First-principles data

Calculations on Hg2Be4S3Se3 (P3m1) with SevenNet-0 (machine-learned potential) yield a minimum optical phonon frequency ω_min at the Γ point (imaginary modes negative) of 26.05 cm^-1.
With r²SCAN, we obtain for Ti2W3 (R-3m) (under biaxial strain of +3% in the (0001) plane, other dimensions fixed) a minimum optical phonon frequency ω_min at the Γ point (imaginary modes negative) of 134.5 cm^-1.
Calculations on Au2AgIn2Sn (P-4m2) (biaxially strained by -2.25% in the (001) plane) with HSE06 yield a minimum optical phonon frequency ω_min at the Γ point (imaginary modes negative) of 41.71 cm^-1.
With PBEsol, we obtain for TiNbVW (F-43m) (biaxially strained by -1.5% in the (001) plane) a minimum optical phonon frequency ω_min at the Γ point (imaginary modes negative) of 160.2 cm^-1.
With MACE-MPA-0 (machine-learned potential), we obtain for Co2NiAl (P4/mmm) (at 12 GPa) (remark: doubtful: it relaxed to a cell whose proportions differ from the given one's by over 8%) a minimum optical phonon frequency ω_min at the Γ point (imaginary modes negative) of 173.6 cm^-1.
With PET-OMAD-S (machine-learned potential), we obtain for AuGeSiP3 (Cm) (remark: metallic, and in good metals electrons carry most of the heat; the lattice part leaves out scattering by electrons, so may be too high) a minimum optical phonon frequency ω_min at the Γ point (imaginary modes negative) of 64.03 cm^-1, a mean κ_lat (T = 300 K) of 7.483 W/m·K and a direction-averaged lattice contribution to the thermal conductivity at room temperature with every element isotopically pure of 7.582 W/m·K.
Calculations on K2CaIBr3 (Cm) (+1% uniaxial strain along [010]) with r²SCAN yield a minimum optical phonon frequency ω_min at the Γ point (imaginary modes negative) of 41.79 cm^-1, an orientationally averaged electronic relative permittivity ε_r,∞ of 2.882 and a long-wavelength index of refraction (isotropic average) of 1.698.
Calculations on C2H3AgClN (P2_1/m) (under 4.5 GPa pressure) with r²SCAN+D3(BJ) yield a minimum optical phonon frequency ω_min at the Γ point (imaginary modes negative) of 37.09 cm^-1.
With r²SCAN, we obtain for lanthanum phosphate (LaPO4) (I4_1/a) a minimum optical phonon frequency ω_min at the Γ point (imaginary modes negative) of 98.25 cm^-1, an orientationally averaged electronic relative permittivity ε_r,∞ of 3.500, a long-wavelength index of refraction (isotropic average) of 1.871 and a birefringence n_∥ − n_⊥ relative to the optic axis of -0.001. Experimentally, LaPO4 (monazite, P21/c) has a refractive index of 1.84 (at 589 nm, greatest principal value).
Calculations on BaMgIn2 (Fm-3m) with LDA yield a minimum optical phonon frequency ω_min at the Γ point (imaginary modes negative) of 71.42 cm^-1.
Calculations on Sn3Ge4C (P3m1) with GFN1-xTB (tight binding) yield a minimum optical phonon frequency ω_min at the Γ point (imaginary modes negative) of -32.44 cm^-1.
With PBEsol, we obtain for Zr4HfRu (P4/mmm) a minimum optical phonon frequency ω_min at the Γ point (imaginary modes negative) of 67.80 cm^-1, a phonon-limited basal-plane resistivity at room temperature of 28.87 uOhm cm, a phonon-limited resistivity along the c axis at room temperature of 103.1 uOhm cm, an electron-phonon interaction constant lambda of 0.680 and an average distance an electron travels between collisions at room temperature of 2.943 nm.
Calculations on Na2BaSrSb2 (P-4m2) with r²SCAN+D3(BJ) yield a minimum optical phonon frequency ω_min at the Γ point (imaginary modes negative) of 54.03 cm^-1, an orientationally averaged electronic relative permittivity ε_r,∞ of 6.056 and a long-wavelength index of refraction (isotropic average) of 2.461.
Calculations on ZnAl6SiN8 (P-42m) with r²SCAN yield a minimum optical phonon frequency ω_min at the Γ point (imaginary modes negative) of 177.3 cm^-1, a mean κ_lat (T = 300 K) of 62.07 W/m·K, a basal-plane (⊥ c) lattice thermal conductivity at room temperature of 65.57 W/m·K, a c-axis κ_lat at room temperature of 55.08 W/m·K and a direction-averaged lattice contribution to the thermal conductivity at room temperature with every element isotopically pure of 64.97 W/m·K.
With SOGGA, we obtain for ZrNiCuSi2 (I-4m2) a minimum optical phonon frequency ω_min at the Γ point (imaginary modes negative) of 170.5 cm^-1.
With rVV10, we obtain for ZrTi2Te6 (P-31m) a minimum optical phonon frequency ω_min at the Γ point (imaginary modes negative) of 70.77 cm^-1.
Calculations on Zn2SnS4 (I-4) with HSE06 yield a minimum optical phonon frequency ω_min at the Γ point (imaginary modes negative) of 94.88 cm^-1.
With PET-OMat-S (machine-learned potential), we obtain for ZrIrZnIn (F-43m) (+2% [110] uniaxial strain) a minimum optical phonon frequency ω_min at the Γ point (imaginary modes negative) of 92.95 cm^-1.
Calculations on NbRh2 (P6_3/mmc) with HSE06 yield a minimum optical phonon frequency ω_min at the Γ point (imaginary modes negative) of -50.42 cm^-1.
Calculations on Ga4Pb (I4/m) with PET-OMat-S (machine-learned potential) yield a minimum optical phonon frequency ω_min at the Γ point (imaginary modes negative) of 21.40 cm^-1.
With PET-OMat-S (machine-learned potential), we obtain for AgCuTlInTe4 (I-4) a minimum optical phonon frequency ω_min at the Γ point (imaginary modes negative) of 35.03 cm^-1.
With rev-vdW-DF2, we obtain for beryllium sulfide (BeS) (P-3m1) a minimum optical phonon frequency ω_min at the Γ point (imaginary modes negative) of 161.6 cm^-1, a mean κ_lat (T = 300 K) of 60.60 W/m·K, a basal-plane (⊥ c) lattice thermal conductivity at room temperature of 89.20 W/m·K and a direction-averaged lattice contribution to the thermal conductivity at room temperature with every element isotopically pure of 61.97 W/m·K.
Calculations on InHgBi2Sb2 (Pm) with r²SCAN yield a minimum optical phonon frequency ω_min at the Γ point (imaginary modes negative) of 31.93 cm^-1.
Calculations on TaP (I41md) (-1.6% biaxial strain in the (001) plane) with r²SCAN yield a minimum optical phonon frequency ω_min at the Γ point (imaginary modes negative) of 144.3 cm^-1.
With SevenNet-l3i5 (machine-learned potential), we obtain for NiCuTe (F-43m) (under 20 GPa pressure) a minimum optical phonon frequency ω_min at the Γ point (imaginary modes negative) of 132.2 cm^-1.
Calculations on AgBiSTe (R3m) with PBEsol yield a minimum optical phonon frequency ω_min at the Γ point (imaginary modes negative) of 62.69 cm^-1.
With vdW-DF3-opt2, we obtain for AsSBr (P-1) a minimum optical phonon frequency ω_min at the Γ point (imaginary modes negative) of 59.75 cm^-1.
With PET-MAD-S 1.6 (machine-learned potential), we obtain for CsClF6 (R-3) a minimum optical phonon frequency ω_min at the Γ point (imaginary modes negative) of 72.38 cm^-1.
Calculations on ordered Ba0.5Sr0.5Te (R-3m) (+1.5% [11-20] uniaxial strain) with SG4 yield a minimum optical phonon frequency ω_min at the Γ point (imaginary modes negative) of 79.81 cm^-1.
With r²SCAN, we obtain for Ba2IrO4 (I4/mmm) (-1.5% [110] uniaxial strain) a minimum optical phonon frequency ω_min at the Γ point (imaginary modes negative) of 93.12 cm^-1.
With r²SCAN, we obtain for MgPb2S2Se (I4/mmm) a minimum optical phonon frequency ω_min at the Γ point (imaginary modes negative) of 32.79 cm^-1.
With r²SCAN, we obtain for NaYSeTe (I212121) a minimum optical phonon frequency ω_min at the Γ point (imaginary modes negative) of 57.78 cm^-1, an orientationally averaged electronic relative permittivity ε_r,∞ of 5.005 and a long-wavelength index of refraction (isotropic average) of 2.237.